Computed values

Task: estimate the PBEsol result for SnSi5Ge5C (Pm).
Answer: electronic DOS in a window of about ±0.4 eV centered on the Fermi energy 0.127 states/eV per atom